Calculated properties

We ran r2SCAN+rVV10 on a Ta atom (in C12H29N3Ta; bonded to 3 N, and to 2 O of the surface) of the adsorbed product of the step O-H* + Ta(NtBu)(NEt2)3 → O-Ta(NtBu)(NEt2)2* + HNEt2 on amorphous InGaZnO4 with 6.9 OH per nm² (coverage 0.86 per nm²) (remark: one small patch, and a learned potential made the glass; the surface is metastable, as it has a lower form; the product may have lower forms) and found that its min. Ta-N bond distance is 1.77 angstrom, its length of the longest tantalum–nitrogen bond is 2.28 angstrom, its shortest adsorbate–surface Ta–O distance is 2.02 angstrom, its longest adsorbate–surface Ta–O bond is 2.08 angstrom and its vertical distance above the highest heavy atom of the adsorbate-free surface is 1.0 angstrom. When a surface Ta atom (bonded to 5 N, and to F of the adsorbate; 0.5 Å below the adsorbate-free surface's top heavy atom) beside reacted CH3F (split into CH3 (on Ta) and F (on Ta)) on bare cubic TaN(100), distorted (coverage 0.65 per nm²) is calculated with r2SCAN+rVV10 (remark: the thin slab distorts; the surface is metastable, as it has a lower form; other products may be lower), the min. Ta-N bond distance is 2.14 angstrom, the length of the longest tantalum–nitrogen bond is 2.29 angstrom and the tantalum–fluorine bond distance to the adsorbate is 1.91 angstrom. When a Ta atom (in C8H24N4Ta; bonded to 4 N, and to 2 O of the surface) of the adsorbed product of the step O-H* + Ta(NMe2)5 → O-Ta(NMe2)4* + HNMe2 on hydroxylated (0001) surface of hexagonal La₂O₃ with 10.0 OH groups per nm² (coverage 0.83 per nm²) is calculated with r2SCAN+rVV10 (remark: one of several forms of this termination; the surface is metastable, as it has a lower form; the product may have lower forms), the min. Ta-N bond distance is 2.05 angstrom, the length of the longest tantalum–nitrogen bond is 2.17 angstrom, the shortest adsorbate–surface Ta–O distance is 1.89 angstrom, the longest adsorbate–surface Ta–O bond is 2.20 angstrom and the vertical distance above the highest heavy atom of the adsorbate-free surface is 1.7 angstrom. We ran r2SCAN+rVV10 on a Ta atom (in C8H20N2OTa; bonded to 2 N and O, and to O of the surface) of the adsorbed product of the step O-Ta(NtBu)(NEt2)2* + H2O → O-Ta(NtBu)(NEt2)(OH)* + HNEt2 (earlier: Ta(NtBu)(NEt2)3 binds at O-H and loses NEt2 as HNEt2) on amorphous Ta₂O₅ surface at a coverage of 4.7 OH per nm² (coverage 0.79 per nm²) (remark: one small patch, and a learned potential made the glass; the surface is metastable, as it has a lower form; the product may have lower forms) and found that its min. Ta-N bond distance is 1.78 angstrom, its length of the longest tantalum–nitrogen bond is 1.95 angstrom, its bond length d(Ta-O) is 1.91 angstrom, its length of the Ta-O bond to the substrate is 1.96 angstrom and its vertical distance above the highest heavy atom of the adsorbate-free surface is 0.9 angstrom.